First-principles data

Crystal & Symmetry & Theory & Result \\
\hline
hexagonal Mo₂TeSe₃ & No. 187 & r²SCAN+rVV10 & in-plane (ab) electron effective mass 0.52 m_0; effective mass of electrons along the crystallographic c axis 19 m_0 \\
monoclinic O₂SnF₅ & No. 5 & r²SCAN+rVV10 & depth of the other spin channel's band edge below the valence band maximum 0.39 eV; opposite-spin conduction band edge above the CBM 0.66 eV \\